Calculated properties

CaRu₂ZrO₆ in #155; MACE-MPA-0 (machine-learned potential); formation energy: -1.99 eV/atom